Computed values

[r2SCAN meta-GGA] HfMg4Sc (P4/mmm): calculated E_gap = 0.00 eV
[r2SCAN meta-GGA] Ni2LiP2 (I4/mmm): ħω_p = 4.51 eV, vF,rms = 4.53 ×10⁵ m/s, interconnect figure of merit ρλ = 11.3 ×10⁻¹⁶ Ω m², lowest plasma frequency ωp = 4.42 eV, largest principal value of ωp = 4.55 eV, ρλ product along the best axis = 11.0 ×10⁻¹⁶ Ω m²
[r2SCAN meta-GGA] InHf4Ge7 (I-4m2): imaginary dielectric function ε2 (interband only) at 3 eV = 21, imaginary dielectric function ε2 (interband only) at 5 eV = 13
[r2SCAN+U] CoNi2NaF8 (Cmmm): electron DOS effective mass = 5.3 m_e, effective density of states in the conduction band at 300 K = 3e+20 cm⁻³, separation between the lowest conduction band and the next one of the same spin = 0.23 eV, hole eff. mass = 22 m_e, valence-band density-of-states effective mass = 15 m_e, effective DOS Nv (T = 300 K) = 1.5e+21 cm⁻³
[r2SCAN meta-GGA] Pd3Ca2O8 (C2/m): Bader volume averaged over Ca sites = 12.5 Å3, Bader volume averaged over Pd sites = 11.2 Å3, Bader volume averaged over O sites = 13.4 Å3
[r2SCAN meta-GGA] CuNiYLa (Amm2): C_abs/V of a small sphere in water (400–700 nm) = 20 μm²/μm³, C_abs/V of a small sphere in water (700–1350 nm) = 6.2 μm²/μm³
[r2SCAN+rVV10] K2Rb4SbAs (P-6m2): energy above the convex hull = 6 meV atom⁻¹, cohesive energy of the solid = 1.87 eV atom⁻¹, ρ = 3.00 g/cm^3, spin-orbit-corrected formation energy per atom = -0.488 eV atom⁻¹
[r2SCAN meta-GGA] Al8Ag3Sr3 (Immm): spectral reflectance R(λ) at 450 nm = 60 %, spectral reflectance R(λ) at 550 nm = 60 %, spectral reflectance R(λ) at 633 nm = 59 %, spectral reflectance R(λ) at 650 nm = 59 %
[r2SCAN+U] CrMn3MgO8 (Cm): energy offset ΔE to the next same-spin valence band = 0.96 eV
[r2SCAN meta-GGA] Ca3Al4Sn2 (P-62m): atomic volume = 23.8 Å³ per atom
[r2SCAN meta-GGA] Al3CuLi4O8 (R-3m): energy above the convex hull = 9 meV atom⁻¹, cohesive energy of the solid = 5.27 eV atom⁻¹, ρ = 3.83 g/cm^3
[r2SCAN meta-GGA] Cu2FeLa6 (P21/c): electric field gradient Vzz at Fe = -4.46 ×10²¹ V/m², asymmetry parameter of the electric field gradient at Fe = 0.24, electric field gradient Vzz at Cu = -2.42 ×10²¹ V/m², asymmetry parameter of the electric field gradient at Cu = 0.89, magnitude of CQ(Cu) = 12.9 MHz, highest zero-field quadrupole resonance frequency of the Cu nuclei = 7.23 MHz
[r2SCAN+rVV10] PtTe5 (C2/m) (remark: elastically unstable): C46 = 24.4 GPa
[r2SCAN meta-GGA] Gd2Ir2Be (Immm): occupation n_5d per Gd atom = 2.1, Gd 5d-band center vs. EF (occupied states) = -2.71 eV, occupation n_4f per Gd atom = 7.1, Gd 4f-band center vs. EF (occupied states) = -5.00 eV, occupation n_5d per Ir atom = 8.0, Ir 5d-band center vs. EF (occupied states) = -2.72 eV
[r2SCAN+rVV10] Bi8Ag3Ca4 (P-4m2): Bader volume averaged over Ca sites = 14.9 Å3, Bader volume averaged over Ag sites = 23.4 Å3, Bader volume averaged over Bi sites = 36.1 Å3
[r2SCAN meta-GGA] BaAg2InGe (Imm2): imaginary dielectric function ε2 (interband only) at 0.5 eV = 18, imaginary dielectric function ε2 (interband only) at 0.75 eV = 16, imaginary dielectric function ε2 (interband only) at 1 eV = 14, imaginary dielectric function ε2 (interband only) at 1.25 eV = 16, imaginary dielectric function ε2 (interband only) at 1.5 eV = 20, imaginary dielectric function ε2 (interband only) at 2 eV = 16
[r2SCAN+rVV10] PdRhSr6 (Amm2): optical dielectric constant (real part, 633 nm) = -4.7, imaginary part of the dielectric function at 633 nm = 9.9
[r2SCAN meta-GGA] Au2EuCe (P21/m): Fermi-level DOS projected onto Ce 5d orbitals (per eV per Ce atom) = 1.09, Fermi-level DOS projected onto Ce 4f orbitals (per eV per Ce atom) = 0.40, Fermi-level DOS projected onto Eu 5d orbitals (per eV per Eu atom) = 0.67, Fermi-level DOS projected onto Eu 4f orbitals (per eV per Eu atom) = 0.53, Fermi-level DOS projected onto Au 5d orbitals (per eV per Au atom) = 0.045
[r2SCAN+rVV10] CeS4Cl4 (P-1): μ0M = 0.023 T, spin polarisation P(EF) = 67 %
[r2SCAN+rVV10] Zn2Ba3Sb2As2 (C2/m): occupation n_5p per Ba atom = 6.0, Ba 5p-band center vs. EF (occupied states) = -13.77 eV, occupation n_3d per Zn atom = 10, Zn 3d-band center vs. EF (occupied states) = -7.36 eV, occupation n_5s per Sb atom = 1.7, Sb 5s-band center vs. EF (occupied states) = -9.19 eV
[r2SCAN+U] Ti3Mn3Sb2O16 (P1): effective DOS Nv (T = 300 K) = 2.3e+20 cm⁻³, energy offset ΔE to the next same-spin valence band = 0.02 eV, absolute energy difference between the majority- and minority-spin VBMs = 1.41 eV
[r2SCAN+U] FeRbF4 (Pbcm): formation energy from the elements = -2.84 eV atom⁻¹
[r2SCAN+rVV10] Sr2Pt2Sb (Immm): occupation n_5d per Pt atom = 9.3, Pt 5d-band center vs. EF (occupied states) = -3.04 eV, occupation n_5s per Sb atom = 1.7, Sb 5s-band center vs. EF (occupied states) = -9.67 eV, occupation n_5p per Sb atom = 4.1, Sb 5p-band center vs. EF (occupied states) = -3.12 eV
[r2SCAN meta-GGA] Zn4NiLa5 (P4/mmm): imaginary dielectric function ε2 (interband only) at 0.5 eV = 56, imaginary dielectric function ε2 (interband only) at 0.75 eV = 47, imaginary dielectric function ε2 (interband only) at 1 eV = 32, imaginary dielectric function ε2 (interband only) at 1.25 eV = 25, imaginary dielectric function ε2 (interband only) at 1.5 eV = 25, imaginary dielectric function ε2 (interband only) at 2 eV = 20